Computed values

* BaPdCl₆ in C2/c, monoclinic: r2SCAN+rVV10 shifted to the HSE06 gap computed blueshift of the absorption onset from the bandgap 0.16 eV, direct absorption edge (α = 10 μm⁻¹) 2.63 eV, direct optical absorption coefficient α at λ = 589 nm 0.00 per μm, limiting efficiency of a 0.5-micrometre-thick solar cell based on the direct absorption spectrum 11.8 %
* CuCoCrO₄ in P4₁22, tetragonal: r2SCAN+U energy above the convex hull 31 meV atom⁻¹, density 5.84 g cm⁻³
* Pt4ZnAl3 in I4/mmm: DFT (r2SCAN) average Bader volume of Pt 22.1 Å3, average Bader volume of Zn 10.7 Å3, average Bader volume of Al 5.1 Å3
* Pd₄CuSn in C2/m, monoclinic: DFT (r2SCAN) ⟨q_Bader⟩(Pd) -0.27 e, ⟨q_Bader⟩(Cu) 0.23 e, ⟨q_Bader⟩(Sn) 0.84 e
* Ta₅W in C2/m, monoclinic: DFT (r2SCAN) K_0 216 GPa
* MgInF₃ in C2/m, monoclinic: r2SCAN+rVV10 CB effective mass m_n* within the layers 0.52 m0, electron DOS effective mass 1.8 m0, conduction-band effective DOS at 300 K 6.3e+19 per cm³, energy of the next conduction band above the lowest one 0.50 eV, effective mass (holes) 1.5 m0, effective mass of holes within the layers 1.1 m0
* Tl₂Sr₃O₆ in Pbam, orthorhombic: DFT (r2SCAN) V/N 16.0 Å³/atom
* C₁₈H₁₄OS₂ in P-1, triclinic: r2SCAN+rVV10 shifted to the HSE06 gap index of refraction at 589 nm for light polarized 39° from the c-axis 1.72, refractive index at 589 nm in a direction 50° from the b axis 2.06, refractive index at 589 nm for light polarized at 22° to a 2.29